DFT results

formula; symmetry; system; functional; remark; result
beta-silicon nitride; #176; Si_N-Oᵢ pair; HSE; "Si_N–O_i(+3) can rearrange into a lower defect; the host may rearrange around Si_N–O_i(+3); Si_N–O_i can rearrange into a lower defect"; association energy ((Si_N-Oᵢ)⁺³ formed from Si_N⁺² + Oᵢ⁺¹, energy released on pairing) 4.65 eV
Ca₃SbBO₃; #194; point defect C_Sb; r²SCAN with HSE06 band edges; -; "number of unpaired electrons (q = +2) 3; number of unpaired electrons (q = +1) 2; number of unpaired electrons (q = 0) 1; number of unpaired electrons (q = -1) 0.00"